O6 Pt1 Sr1 Te1(11-20) surface [P312], 7.9 Å thick layer
functional: HSE06
valence band maximum below the vacuum level: 6.78 eV

BaZn [P63/mmc], (11-20) surface, 11.5 Å film
functional: HSE06
theoretical bandgap: 0.00 eV